{"compound": "HCO adsorbed on Ru(0001) precovered with 1.3 (EtCp) per nm²", "system": "1.59 nm² cell", "method": "rev-vdW-DF2", "remark": "an adsorbed state may be short-lived", "shortest interfacial C–Ru bond, adsorbate C to surface Ru [Å]": 1.97, "shortest interfacial O–Ru bond, adsorbate O to surface Ru [Å]": 2.16, "internal C-H bond length of the adsorbate [Å]": 1.11, "internal C-O bond length of the adsorbate [Å]": 1.28}